DFT results

transition-state theory on HSE06-D3(BJ)//r2SCAN+rVV10 predicts that RuO4 adsorbed on a full inhibitor layer of CF3COOH (bound by CF3COOH + OH* → C2O2F3* + H2O; 3.4 per nm²) on amorphous SiO2 with 4.1 OH per nm² (1.45 nm² cell) (remark: not checked against measurements; one patch of a glass that a learned potential made; the slab has a lower form; with estimated vibrations) has a Arrhenius activation energy of molecular desorption (250 °C) of 0.28 eV, a log10 of the rate constant of molecular desorption in s⁻¹ (150 °C) of 12.1 and a log10 of the rate constant of molecular desorption in s⁻¹ (250 °C) of 12.7.

RPBE ΔSCF on r2SCAN+rVV10 geometries gives a surface W atom (bonded to 10 W, and to N of the adsorbate; level with the adsorbate-free surface's top heavy atom; one of 4 alike) beside adsorbed atomic N on clean (110) surface of tungsten (coverage 0.88 per nm²) (remark: its lab check passed, but had no case like this) a core-level W 4f7/2 binding energy (from the Fermi level, calibrated to one measured line) of 31.39 eV and a core-level W 4f7/2 binding-energy shift (relative to the substrate's own line) of 0.00 eV.